First-principles data

According to DFT-PBEsol, Ru6Al (R-3) (constrained to the Cu6Al lattice) has a computed E_gap of 0.00 eV. At the PBEsol+DMFT level, CdCr2VO6 (R3) (ordered R3 structure with 100% unlike-atom pairs) shows a computed E_gap of 0.74 eV. At the optB88-vdW level, Cs2NaRhF6 (Fm-3m) shows an electron band mass of 1.96 m_e. At the DFT (r2SCAN) level, Nb4TiC3 (P63/mmc) shows a lattice constant a of 3.132 Å, a lattice parameter c of 25.05 Å, a ρ of 7.111 g/cm3, an avg. NN distance r_NN of 2.302 Å, a shortest center-to-vertex distance in the Nb coordination polyhedron of 2.171 Å and a longest center-to-vertex distance in the Nb coordination polyhedron of 2.244 Å.